Within HSE06, polar orthorhombic (Pca21) HfO2 with Tb on 12.5% of the cation sites and compensating vacancies on 3.12% of the O sites (stress-free, one quasi-random Hf28Tb4O62 cell, single domain, axis 1 the long one and 3 along the polarization as counted from fluorite) (remark: not checked against measurements) is found to have a C44 of 80 GPa, a C55 of 59 GPa and a C66 of 102 GPa.

Within r2SCAN, Hf₀.₅Zr₀.₅O₂:Ga (Pca2₁, 6.25% cation-site substitution, 1.56% of O sites vacant for charge balance) ((001) film at 0% biaxial strain, one quasi-random Hf15Zr15Ga2O63 cell, single domain, axis 1 the long one and 3 along the polarization as counted from fluorite) (remark: not checked against measurements) is found to have a C44 of 75 GPa, a C55 of 63 GPa and a C66 of 102 GPa.

Within r2SCAN, Sc- and Ta-codoped o-Hf₀.₅Zr₀.₅O₂ (Pca2₁), Sc at 12.5% and Ta at 12.5% of the cation sublattice (stress-free, one quasi-random Hf12Zr12Sc4Ta4O64 cell, single domain, axis 1 the long one and 3 along the polarization as counted from fluorite) (remark: not checked against measurements) is found to have a C44 of 89 GPa, a C55 of 83 GPa and a C66 of 125 GPa.

Hf₀.₅Zr₀.₅O₂:Lu (Pca2₁, 6.25% cation-site substitution, 1.56% of O sites vacant for charge balance) (stress-free, one quasi-random Hf15Zr15Lu2O63 cell, single domain, axis 1 the long one and 3 along the polarization as counted from fluorite) was studied in r2SCAN (remark: not checked against measurements), where its C44 equals 85 GPa, its C55 equals 79 GPa and its C66 equals 115 GPa.

HfO₂ (polar orthorhombic, Pca2_1) co-doped with Gd on 6.25% and Ti on 3.12% of cation sites, with charge-compensating vacancies on 1.56% of the O sublattice (stress-free, one quasi-random Hf29Gd2TiO63 cell, single domain, axis 1 the long one and 3 along the polarization as counted from fluorite) was studied in PBEsol (remark: not checked against measurements), where its C44 equals 81 GPa, its C55 equals 77 GPa and its C66 equals 116 GPa.

polar orthorhombic (Pca21) Hf₀.₂₅Zr₀.₇₅O₂ with Ce on 3.12% of the cation sites (stress-free, one quasi-random Zr24Hf7CeO64 cell, single domain, axis 1 the long one and 3 along the polarization as counted from fluorite) was studied in LDA (remark: not checked against measurements), where its C44 equals 88 GPa, its C55 equals 93 GPa and its C66 equals 130 GPa.

Within HSE06, Hf₀.₅Zr₀.₅O₂:Tb (Pca2₁, 12.5% cation-site substitution, 3.12% of O sites vacant for charge balance) (stress-free, one quasi-random Hf14Zr14Tb4O62 cell, single domain, axis 1 the long one and 3 along the polarization as counted from fluorite) (remark: not checked against measurements) is found to have a C44 of 76 GPa, a C55 of 56 GPa and a C66 of 96 GPa.

Within PBEsol, polar orthorhombic (Pca21) Hf₀.₅Zr₀.₅O₂ with Si on 6.25% of the cation sites ((111) film at -1% biaxial strain, one quasi-random Hf15Zr15Si2O64 cell, single domain, axis 1 the long one and 3 along the polarization as counted from fluorite) (remark: not checked against measurements) is found to have a C44 of 78 GPa, a C55 of 51 GPa and a C66 of 100 GPa.

Hf₀.₅Zr₀.₅O₂:Sr (Pca2₁, 3.12% cation-site substitution, 1.56% of O sites vacant for charge balance) ((111) film at -3% biaxial strain, one quasi-random Zr16Hf15SrO63 cell, single domain, axis 1 the long one and 3 along the polarization as counted from fluorite) was studied in PBEsol (remark: not checked against measurements), where its C44 equals 84 GPa, its C55 equals 88 GPa and its C66 equals 120 GPa.

HfO₂:Sc (Pca2₁, 6.25% cation-site substitution, 1.56% of O sites vacant for charge balance) ((111) film at 0% biaxial strain, one quasi-random Hf30Sc2O63 cell, single domain, axis 1 the long one and 3 along the polarization as counted from fluorite) was studied in r2SCAN+rVV10 (remark: not checked against measurements), where its C44 equals 91 GPa, its C55 equals 91 GPa and its C66 equals 129 GPa.

polar orthorhombic (Pca21) HfO2 with Y on 12.5% of the cation sites and compensating vacancies on 3.12% of the O sites (stress-free, one quasi-random Hf28Y4O62 cell, single domain, axis 1 the long one and 3 along the polarization as counted from fluorite) was studied in LDA (remark: not checked against measurements), where its C44 equals 76 GPa, its C55 equals 65 GPa and its C66 equals 105 GPa.

Within r2SCAN, ZrO₂:Ba (Pca2₁, 3.12% cation-site substitution, 1.56% of O sites vacant for charge balance) ((001) film at -1% biaxial strain, one quasi-random Zr31BaO63 cell, single domain, axis 1 the long one and 3 along the polarization as counted from fluorite) (remark: not checked against measurements) is found to have a C44 of 85 GPa, a C55 of 84 GPa and a C66 of 118 GPa.